We ran PBEsol on a neutral Ta interstitial in TaNbSi2C4 in P3m1 (32-atom cell) and found that its max. displacement of host atoms is 1.572 angstrom.
We ran r2SCAN on SrPbZrTiO6 in #25 (remark: doubtful) and found that its electron effective mass m* is 0.81 m_0.
When the (010) surface plane of Ta3CN2 in #38 (13.7 Å slab) is calculated with rev-vdW-DF2, the average DOS within approximately ±0.2 eV of the Fermi level is 0.361 states/eV per atom.
When the (11-20) surface of PbSnTe2 in R-3m (9.0 Å film) is calculated with HSE06@PBE, the electron affinity is 3.7 eV.
We ran PBEsol on a neutral Be vacancy (10-fold site) in Be12Ti in C2/m (26-atom cell, Ti-rich) and found that its formation energy is 1.6 eV.
We ran PBE on phosphorus at the silicon position (site 2 of 5) in lead silicide Pb3Si5 in #25 (substitution level 1/20) (remark: doubtful: it includes the strain energy of another functional's geometry) and found that its substitution energy is -0.5 eV.
We ran PBE+D3(BJ) on the neutral arsenic vacancy in molybdenum arsenide MoAs2 in #139 (supercell size: 27 atoms) and found that its mean radial shift ⟨Δr⟩ of the defect's first neighbours (negative if inward) is -0.098 angstrom and its max. displacement of host atoms is 1.303 angstrom.
We ran r2SCAN on Li2BaCaH6 in Fm-3m and found that its heat of formation is -0.6 eV per atom.